Computed values

When the (100) surface of Er4Mg3Si2 [P2/m] is calculated with r2SCAN, the surface energy is 1.10 J/m2.